Computed values

With r²SCAN, we obtain for TaCoGa in P-6m2 a mean interband ε2 from 800 to 2500 nm of 18.
Calculations on NaPbBi in Cmc21 with r2SCAN+rVV10 yield a mean interband ε2 from 800 to 2500 nm of 13.
Calculations on LaRe4GeSi in Amm2 with r²SCAN yield a mean interband ε2 from 800 to 2500 nm of 19.
Calculations on BaAl2Ge2 in I4/mmm with r²SCAN yield a mean interband ε2 from 800 to 2500 nm of 6.1.
With r²SCAN, we obtain for Sc6GeP2S3 in C2/m a mean interband ε2 from 800 to 2500 nm of 4.9.
Calculations on Pd7AuP2 in I4/mmm with r²SCAN yield a mean interband ε2 from 800 to 2500 nm of 36.
Calculations on HfCuGe in Pnma with r²SCAN yield a mean interband ε2 from 800 to 2500 nm of 27.
Calculations on HfRu3Al2 in P4/mmm with r²SCAN yield a mean interband ε2 from 800 to 2500 nm of 12.